{"compound": "LaTiNSe₂", "space_group": "I2₁2₁2₁", "method": "MACE-MPA-0 (machine-learned potential)", "modulus of rigidity (Hill average) [GPa]": 23.67, "Hill-averaged Young's modulus [GPa]": 64.68}
{"compound": "ordered W₀.₅Mo₀.₅N", "space_group": "P3m1", "system": "+2% equibiaxial strain in (101̄0), other strain components zero", "method": "DFT (PBE)", "DOS within ~0.2 eV of E_F [states/eV per atom]": 0.732, "strain energy E_s [meV/atom]": 19.91, "average in-plane normal stress (+ tensile, − compressive) [GPa]": 12.95}
{"compound": "Bi₂O₂S", "space_group": "R3̄m", "method": "SevenNet-0 (machine-learned potential)", "remark": "doubtful: it includes the strain energy of another functional's geometry", "E_form [eV atom⁻¹]": -0.80}
{"compound": "ordered GaSe₀.₅S₀.₅", "space_group": "P6̄m2", "method": "PBE+D3(BJ)", "min. optical phonon freq. at Γ (imag. as negative) [cm-1]": 22.70}
{"compound": "anatase TiO2", "space_group": "I41/amd", "system": "at 6 GPa", "method": "HSE03", "computed band gap E_g [eV]": 3.32, "measured": "TiO2 (anatase, I41/amd) at ambient pressure: band gap = 3.2 eV (bulk value)"}
{"compound": "Fe3Pt2Ni", "space_group": "P4/mmm", "system": "on the lattice of Fe3Co2Ni", "method": "DFT (PBEsol)", "magnetic moment per atom [Bohr magnetons per atom]": 1.51}
{"compound": "MoSi2-type Hf2Cu", "space_group": "I4/mmm", "system": "+0.8% biaxial strain in the (001) plane", "method": "DFT (PBEsol)", "remark": "without LO-TO splitting", "maximum zone-center phonon frequency (no LO-TO splitting) [cm-1]": 162}
{"compound": "ordered LiInS₀.₅Se₁.₅", "space_group": "C2", "method": "PW91", "directionally averaged hole effective mass (harmonic mean) [mₑ]": 0.457}
{"compound": "WVSe2Te2", "system": "sheet", "method": "DFT (PBEsol)", "remark": "doubtful", "work function φ [eV]": 4.66}
{"compound": "Mg2Br3Cl", "system": "sheet", "method": "DFT (r2SCAN)", "cell parameter a [Å]": 3.763, "b-axis lattice constant [Å]": 6.464, "avg. NN distance r_NN [Å]": 2.589, "distance between the outermost atomic planes [Å]": 3.865}
{"compound": "ordered In₁.₅Ga₀.₅S₃", "space_group": "R3", "system": "uniaxial strain ∥ [112̄0]: -0.75%", "method": "DFT (PBE)", "atomic volume [A^3/atom]": 21.8}
{"compound": "TiTaAl6", "space_group": "Cmmm", "method": "EAM (force field)", "bulk modulus B [GPa]": 96}
{"compound": "ordered Ba₀.₅Sr₀.₅TiO₃", "space_group": "Pm", "method": "revTPSS", "remark": "doubtful", "directionally averaged hole effective mass (harmonic mean) [mₑ]": 1.196}
{"compound": "ordered Mg₀.₂₅Zn₀.₇₅S", "space_group": "Pmm2", "system": "+1% isotropic strain within the (001) plane", "method": "SevenNet-0 (machine-learned potential)", "strain energy E_s [meV/atom]": 1.015, "average in-plane normal stress (+ tensile, − compressive) [GPa]": 0.775}
{"compound": "titanium molybdenum nitride (Ti₃Mo₅N₈)", "space_group": "Pmm2", "method": "revPBE", "computed band gap E_g [eV]": 0.00}
{"compound": "Al₃B₅Si", "space_group": "Amm2", "method": "DFT (PBE)", "atomic volume [A^3/atom]": 10.1}